DFT results

According to r²SCAN+rVV10, NiAl(110) slab, initially bare, with H surface coverage of 1.1 atoms per square nanometre (A = 0.92 nm² per surface cell) (remark: this method missed its lab check on level shifts) has a work function of 4.82 eV and a change in work function from the unmodified surface of -0.06 eV.
At the r²SCAN + T-matrix and Boltzmann transport level, an indium atom occupying a gallium lattice site in monoclinic Ga₂O₃ (charge-neutral defects at octahedral gallium sites, mean over crystal directions) (remark: this method missed its lab check) shows a threshold defect concentration (lowering the lattice thermal conductivity at 300 K by 10%) of 1.1e+20 cm⁻³.
At the rev-vdW-DF2 in Quantum ESPRESSO on VASP's geometries level, an antiparallel bilayer of H-MoTe2 in AbA BaB stacking (sites lettered from the bottom, anions in capitals) (remark: not checked against measurements) shows an electrostatic potential step (vacuum above minus below) of -0.4 mV.
At the r²SCAN+rVV10 level, atomic Cl adsorbed on zinc-blende ZnS(110), with one H2S for each top Zn, a third of them split into SH and H (0.82 adsorbates per nm²) (remark: the surface is metastable, as it has a lower form; at best metastable, as a reacted form is lower in r2SCAN+rVV10) shows a net Bader charge on the adsorbate of -0.43 e, a vacuum level shift on adsorption of 0.36 eV and a magnitude of the adsorbate's Hirshfeld spin moment of 0.43 μB.